1. a-Ga-Zn-O (cation ratio Ga:Zn = 1:5), Zn atom (bonded to 4 O at 1.95 to 2.09 Å), non-defective cell, melt-quench realization 7: r2SCAN (remark: such values missed their lab check; a learned potential made the glass; the sign means little, as η is near 1) ⁶⁷Zn C_Q 17.3 MHz, EFG tensor asymmetry 0.95
2. aqueous cleavage of the Si-H bond of SiH2(NH2)-H (a cluster model of hydrogen-rich nitride or polysilazane) by HF, 3 added explicit waters, c(etchant) = 1 mol/L, along the associative path: r²SCAN-D4/SMD//B3LYP-D4 (remark: this method missed its lab check; the change with temperature is unreliable; probably overstates the barrier, as another protonated group would leave first) per-bond log10 TST rate (rate in s⁻¹) for 1 M etchant at T = 80 °C 0.7